We ran DD-PBE0 on HSE06 geometries on the S-Sb pair (S_Si–Sb_Si) in c-Si (charge 0, spin 1/2, about C3v symmetry, nucleus: Si with 4 Si at 2.36 Å, 4.46 Å from the atom with the most spin, mean of 3 alike) (remark: the cell is far too small for this state; the isotropic part lacks core polarization) and found that its Fermi-contact hyperfine coupling a for silicon-29 is -14.1 MHz and its ²⁹Si anisotropic hyperfine parameter b (with A∥ = a + 2b) is 0.04 MHz.
We ran DFT-HSE06 on the Al-Sc pair (Al_Si–Sc_Si) in 4H-SiC in P6_3mc (4H polytype, charge -1, spin 1/2, on the hexagonal site of Si and the quasi-cubic site of Si, about Cs symmetry, nucleus: Si with 4 C at 1.83 to 1.88 Å, 1.83 Å from the atom with the most spin, mean of 2 alike) (remark: the isotropic part lacks core polarization) and found that its Fermi-contact hyperfine coupling a for silicon-29 is 29.8 MHz and its ²⁹Si anisotropic hyperfine parameter b (with A∥ = a + 2b) is 0.43 MHz.